Computed values

1. CHf3N3V (I4mm, tetragonal): DFT-LDA (remark: not the ground state) total magnetic moment per atom 0.06 Bohr magnetons per atom
2. GeO4V (I-4, tetragonal), uniaxial strain ε = -1% along [001]: HISS min. optical phonon freq. at Γ (imag. as negative) 127.0 1/cm
3. Al4BiP3 (R3m, rhombohedral): DFT (PBEsol) formation energy -0.32 eV/atom
4. Mg2PdPt (Cmmm, orthorhombic): DFT (PBEsol) intrinsic resistivity at 300 K 2.9 micro-ohm cm